{"compound": "clean p(2×2)-reconstructed Si0.5Ge0.5(100) surface with asymmetric dimers", "system": "Cl atom (bonded to Hf; one of 2 alike) of intact adsorbed HfCl4, at a coverage of 0.82/nm²", "method": "r2SCAN on r2SCAN+rVV10 geometries", "remark": "one random arrangement of the alloy; less sure, as electrons probably drifted into a level that the hole pulls down", "Cl Bader charge (core-hole state, incl. hole charge) [e]": 0.08, "Bader electrons gained by the adsorbate upon core-hole creation (overestimates the charge transfer)": 0.38}
{"compound": "Si(100)-(2×1) slab with one NH2 at the same end of every dimer in a row and one H at the opposite end", "system": "Cl atom (bonded to 3 F, and to N of the surface) of intact adsorbed ClF3, at a coverage of 0.85/nm²", "method": "r2SCAN on r2SCAN+rVV10 geometries", "remark": "at best metastable, as a reacted form is lower; less sure, as electrons probably drifted into a level that the hole pulls down", "Cl Bader charge (core-hole state, incl. hole charge) [e]": 0.99, "Bader electrons gained by the adsorbate upon core-hole creation (overestimates the charge transfer)": 0.67}